First-principles data

r2SCAN meta-GGA gives MgGa2SiP4 [I-42m] (on the lattice of MgGa2SiAs4) a minimum optical phonon frequency ω_min at the Γ point (imaginary modes negative) of 112.8 cm-1, a ⟨ε∞⟩ of 9.331 and a n∞ (orientational average) of 3.055.

r2SCAN meta-GGA predicts that the aluminum indium phosphide AlIn₃P₄ [P4̄3m] (-1% [111] uniaxial strain) has a minimum optical phonon frequency ω_min at the Γ point (imaginary modes negative) of 69.50 cm-1, a ⟨ε∞⟩ of 8.900 and a n∞ (orientational average) of 2.983.

rVV10 predicts that Hf2ZrSe2Te4 [P3m1] (+1.6% uniaxial strain along [11-20], other dimensions held) has a minimum optical phonon frequency ω_min at the Γ point (imaginary modes negative) of 16.38 cm-1.

HSE06 hybrid DFT gives Cu₂CdGeS₂Te₂ [Fmm2] a minimum optical phonon frequency ω_min at the Γ point (imaginary modes negative) of 46.83 cm-1.

vdW-DF3-opt2 predicts that NiSi2 [Fm-3m] (-2.25% biaxial strain in the (110) plane) has a minimum optical phonon frequency ω_min at the Γ point (imaginary modes negative) of 289.3 cm-1.

r2SCAN meta-GGA predicts that Ta₃Sn intermetallic [Cmcm] has a minimum optical phonon frequency ω_min at the Γ point (imaginary modes negative) of -106.6 cm-1.

DFT (PBEsol) gives Ti₂WAl₃ intermetallic [R3̄m] a minimum optical phonon frequency ω_min at the Γ point (imaginary modes negative) of 87.16 cm-1, a phonon-limited basal-plane resistivity at 300 K of 77.66 μΩ cm, a phonon-limited electrical resistivity ρc at 300 K of 29.12 μΩ cm, a dimensionless electron–phonon coupling λel-ph of 0.552 and an electronic MFP λe (T = 300 K) of 3.111 nm.

optB88-vdW predicts that fluorite-type PtSn2 [Fm-3m] (-1.2% biaxial strain in the (110) plane) has a minimum optical phonon frequency ω_min at the Γ point (imaginary modes negative) of 110.0 cm-1.

HSE06 hybrid DFT gives the lanthanum yttrium arsenide La₃YAs₄ [Cmmm] a minimum optical phonon frequency ω_min at the Γ point (imaginary modes negative) of 80.61 cm-1.

DFT (PBEsol) gives Al₂PSb [R3m] ((101̄0)-plane biaxial strain: -3%) a minimum optical phonon frequency ω_min at the Γ point (imaginary modes negative) of 56.38 cm-1, an average κL at 300 K of 25.80 W/mK, a lattice thermal conductivity κ⊥ (normal to c) at 300 K of 28.27 W/mK, a c-axis lattice thermal conductivity at 300 K of 20.88 W/mK and a mean κ_lat of the monoisotopic crystal at T = 300 K of 26.14 W/mK.

PET-OMat-S (machine-learned potential) predicts that Ru₂Ni intermetallic [P3̄m1] has a minimum optical phonon frequency ω_min at the Γ point (imaginary modes negative) of 107.8 cm-1.

DFT (PBEsol) gives LiPbTeF [P4/nmm] (at 6 GPa) a minimum optical phonon frequency ω_min at the Γ point (imaginary modes negative) of 52.41 cm-1.